Calculated properties

Formula  Symmetry  Case  Functional  Remark  Result
Y₅Ge₆  Cmmm  -  r²SCAN+SOC  -  density of states within about 0.4 eV of the Fermi level 0.414 states/eV per atom
TaWS₂Se₂  Pm  -  r²SCAN+D3(BJ)  -  density of states within about 0.4 eV of the Fermi level 0.351 states/eV per atom
Zr3C2Sn  P63/mmc  neutral Zr vacancy (3-fold site), 36-atom cell  SG4  -  density of states within about 0.4 eV of the Fermi level 0.287 states/eV per atom
CaRu₂S₅O  Cm  -  DFT-PBEsol  -  density of states within about 0.4 eV of the Fermi level 0.448 states/eV per atom
Zr₂ZnSi  C2  Hf dopant on a Zr site (next to 3 Si and 4 Zn), 1-in-14 replacement  r²SCAN+rVV10  -  density of states within about 0.4 eV of the Fermi level 0.581 states/eV per atom
monoclinic europium phosphate  -  neutral Eu interstitial, 24 atoms per supercell  DFT-PBEsol  -  density of states within about 0.4 eV of the Fermi level 1.511 states/eV per atom; spin polarisation near the Fermi level 100 %; net spin moment of the cell 33 μB; largest spin moment on one atom 6.448 μB
Ti₂In  P6₃/mmc  neutral O interstitial, 36 atoms per supercell  DFT-r2SCAN  -  density of states within about 0.4 eV of the Fermi level 1.056 states/eV per atom
PtAg3  Pm-3m  Cu substituting for Pt, 1 in 8  DFT-HSE06  -  density of states within about 0.4 eV of the Fermi level 0.212 states/eV per atom
La₈Bi₂As₃PTe₂  C2/m  -  r²SCAN+SOC  -  density of states within about 0.4 eV of the Fermi level 0.339 states/eV per atom
Cd₅HgO₆  C2/m  -  DFT (LDA)  doubtful  density of states within about 0.4 eV of the Fermi level 0.293 states/eV per atom
Si₇C₅Ge₂  Imm2  -  r²SCAN-L  -  density of states within about 0.4 eV of the Fermi level 0.122 states/eV per atom
Hf₂Mo₃Ge₄  P2₁/c  Ga dopant on a Ge site (next to 1 Ge, 3 Hf and 5 Mo), 1-in-16 replacement  DFT-HSE06  -  density of states within about 0.4 eV of the Fermi level 0.474 states/eV per atom
La₂AuGe  P2₁/m  neutral Ar interstitial, 32 atoms per supercell  DFT-PBEsol  -  density of states within about 0.4 eV of the Fermi level 0.883 states/eV per atom
La2Pd3Si3  Pmmn  Ag substituting for Pd (site 1 of 3), 1 in 12  DFT-r2SCAN  -  density of states within about 0.4 eV of the Fermi level 0.535 states/eV per atom
Ti₄ZnN₂  Cmcm  neutral Zn on the Ti site (14-fold site), 42 atoms per supercell  DFT (LDA)  -  density of states within about 0.4 eV of the Fermi level 0.498 states/eV per atom
La2TiIr3Si4  P-4m2  neutral H interstitial, 30-atom cell  r²SCAN+SOC  -  density of states within about 0.4 eV of the Fermi level 0.561 states/eV per atom